First-principles data

crystal	symmetry	system	method	remark	result
α-quartz SiO2	-	pair made of a Sn substitutional on Si and a missing O atom, charge -1, spin 1/2, about C1 symmetry, nucleus: O with 1 Si at 1.58 Å and 1 Sn at 2.02 Å, 2.02 Å from the atom with the most spin	PBEsol on HSE06 geometries	-	¹⁷O hyperfine coupling (Axx + Ayy + Azz)/3 -29.0 MHz; axial component of the ¹⁷O hyperfine tensor, (A∥ − A_iso)/2 -4.24 MHz; ¹⁷O NQCC -4.24 MHz; atomic spin population (Voronoi partitioning) 0.029 electrons
S at the Σ5 (210)[001] symmetric tilt grain boundary in fcc Ag	-	most stable site, one solute atom per 0.75 nm²	DFT (r2SCAN)	-	minimum S-Ag distance from the solute 2.58 Å; S solute charge from Bader analysis -0.70 e; site volume of the S solute from Voronoi tessellation 17.7 Å³
a 4-layer stack of H-MoTe2 in AbA CaC AcA CbC stacking	-	sites lettered from the bottom, anions in capitals	HSE06 on r2SCAN+rVV10 geometries	not checked against measurements	calculated band gap Eg 1.34 eV
C	Fd-3m, no. 227	substitutional Mo, charge -1, 1 unpaired electron, no free-carrier scattering, 1e20 defects/cm³	r2SCAN + T-matrix and Boltzmann transport	this method missed its lab check on dopants that give free carriers; leaves out scattering by the defect's spin or reorientation; rough, as its electronic state depends on the k-points; the force constants are rough	mean defect scattering rate of 4 THz phonons 11 ns⁻¹; mean defect scattering rate of 6 THz phonons 560 ns⁻¹; mean defect scattering rate of 8 THz phonons 68 ns⁻¹; mean defect scattering rate of 12 THz phonons 71 ns⁻¹; mean defect scattering rate of 16 THz phonons 170 ns⁻¹; mean defect scattering rate of 24 THz phonons 120 ns⁻¹
rutile TiO2	P42/mnm	Mg on Ti's site, charge -1, spin 1/2, about Cs symmetry, nucleus: Ti with 6 O at 1.84 to 2.08 Å, 2.08 Å from the atom with the most spin	hybrid DFT (HSE06)	this charge is never the stable one	site-projected net spin of p character (PAW sphere) -0.003 electrons; d contribution to the site's PAW-sphere spin magnetisation -0.018 electrons
melt-quenched amorphous InGaZnO4 (quench rate 270 K/ps)	-	O atom (bonded to 1 Ga and 2 Zn; 3.28 Å from the defect) at an O vacancy holding one H (charge -1; as H on metal; the missing O was bonded to 1 In and 3 Zn; nearest metals In at 1.6 Å, In at 1.8 Å, Zn at 2.0 Å, Zn at 3.6 Å and In at 3.9 Å)	HSE06 on r2SCAN geometries	such values missed their lab check; a learned potential made the glass; metals trap two of the electrons, and in HSE06 such forms are almost never as stable as charge +1; includes a lasting rearrangement of the glass	¹⁷O quadrupolar coupling constant C_Q 4.49 MHz
reactant complex (RC) for the ligand-exchange reaction WOF4 + AlH3 → WH(O)F3 + AlH2F in the gas phase	-	singlet	ωB97X-D3(BJ)	-	interatomic distance R(W-F) for the bond cleaved during the reaction 1.84 Å; Mayer bond order of the reaction's scissile W–F bond 1.08; interatomic distance R(Al-H) for the bond cleaved during the reaction 1.80 Å; Mayer bond order of the reaction's scissile Al–H bond 0.35; W–H separation for the bond created by the reaction 1.86 Å; Mayer bond order of the new W–H bond made by the reaction 0.59
HfZrO4	Pc	Al on Hf's site, polar orthorhombic phase, Hf and Zr in alternate (001) planes, charge 0, spin 1/2, about C1 symmetry, nucleus: Zr with 7 O at 2.01 to 2.40 Å, 2.4 Å from the atom with the most spin	hybrid DFT (HSE06)	a lower, rearranged state exists; the isotropic part lacks core polarization	⁹¹Zr dipolar hyperfine term T (A∥ = a_iso + 2T) -0.33 MHz
β-Si3N4(0001) with 6.0 F and 6.0 NH per nm², after adsorbing 2.7 HF per nm²	-	removal of one surface atom as SiF4(g), 1.50 nm² cell	RPBE//r2SCAN+rVV10	not checked against measurements; a rebuilt layer, which a real surface needn't reach; an upper bound	ΔE_rem (minimum over sites found, any ligands supplied by the surface) -1.07 eV
SrF2(111)	-	reaction Sr* + 2 F* + H2(g) → Sr vacancy + SrHF(g) + HF(g) at a top Sr atom (originally bonded to 7 F), 1.29 nm² cell	r2SCAN+rVV10	this method missed its lab check on which materials etch	overall reaction energy per atom removed 9.07 eV
fourth transition state in the aqueous cleavage of the Si-O bond of Si(OH)3-OSi(OH)3 (a cluster model of SiO2) by acid hydrolysis with H3O⁺	-	4 further explicit waters, etchant at 1 mol/L, associative path; at this point: Si-O breaks	ωB97M-V/SMD//B3LYP-D4	-	Wiberg index of the scissile Si–O bond to the leaving group 0.23; IAO charge on the central Si atom 1.91 e; IAO charge on the leaving O -0.87 e
fluorinated m-HfO2(-111) slab with F coverage of 18.3 nm⁻²	-	one impact of a neutral 25 eV Ar atom, incident along the normal, aimed at a point 0.1 Å from the middle of the widest gap between the top atoms, on a line that passes 1.73 Å from F 1.0 Å above the top and 1.85 Å from F 0.3 Å above the top, slab at 0 K, depths below the host's highest atom, negative above it	r2SCAN molecular dynamics	one trajectory, not a mean	kinetic energy of the substrate at t = 132.7 fs 6.64 eV; kinetic energy of the substrate at t = 174.6 fs 7.57 eV